Ge on Hf's site near the interface of monoclinic HfO2(001) on amorphous SiO2, 0.5 Å into the monoclinic HfO2 from interface 2, at a site bonded to 7 O | DFT-HSE06 (remark: one site in one model; a metastable level; includes a wider rearrangement of the stack; involves a charge at which the stack's own anions bond to each other; this method missed its lab check) | E$_t$ − E$_V$ (+2/+1, m-HfO$_2$): 1.78 eV | depth of the +2/+1 charge transition level (CTL) below the CB edge of monoclinic HfO$_2$: 3.90 eV | defect level (+2/+1) above E$_V$ of a-SiO$_2$: 2.40 eV | CTL (+2/+1) depth below the a-SiO$_2$ CBM: 5.08 eV